Computed values

## Na2PdIn2O6 [#12]
HSE06 hybrid DFT results
calculated minimum direct energy gap: 3.66 eV
calculated E_g^SOC: 3.59 eV

## tetragonal Ni3P
r2SCAN meta-GGA results
bulk elastic modulus: 221 GPa
measured: bulk modulus 195 GPa (schreibersite, 298 K, isothermal, 3rd-order Birch-Murnaghan fit, powder and single-crystal data combined, synchrotron XRD compression)

## Ti2VZn2 [#12]
r2SCAN meta-GGA results
titanium 3d occupation number per atom: 3.1
mean energy of the filled titanium 3d states measured from the Fermi level: -1.33 eV
vanadium 3d occupation number per atom: 4.0
mean energy of the filled vanadium 3d states measured from the Fermi level: -1.43 eV
zinc 3d occupation number per atom: 9.9
mean energy of the filled zinc 3d states measured from the Fermi level: -7.30 eV

## Sr2HfNbO6 [#225]
HSE06 hybrid DFT results
highest Nb on-site moment magnitude within atom-centered spheres: 0.43 μ_B

## Ca4SbTe2I [#139]
r²SCAN+rVV10 results
V_zz(I): 1.16 ×10²¹ V/m²
η of the EFG at I: 0.00
unsigned quadrupole coupling constant (QCC) of I: 19.3 MHz
maximum iodine nuclear quadrupole resonance (NQR) frequency: 5.78 MHz

## Zn2Co3O8 [P63mc]
r²SCAN+U shifted to the HSE06 gap results
calculated onset–gap separation (E_onset − E_gap): 0.04 eV
absorption threshold for vertical transitions at α = 10 μm⁻¹: 2.37 eV
direct absorption coefficient at 589 nm: 0.00 per μm
ideal solar cell efficiency for a 0.5 μm thick absorber with direct absorption only: 15.1 %

## TlPuTiCl6 [#15]
HSE06 hybrid DFT results
highest Pu on-site moment magnitude within atom-centered spheres: 4.75 μ_B
highest Ti on-site moment magnitude within atom-centered spheres: 1.52 μ_B

## Ba5Ta2O9Cl2 [#194]
r2SCAN meta-GGA results
in-plane (ab) hole effective mass: 2.2 m₀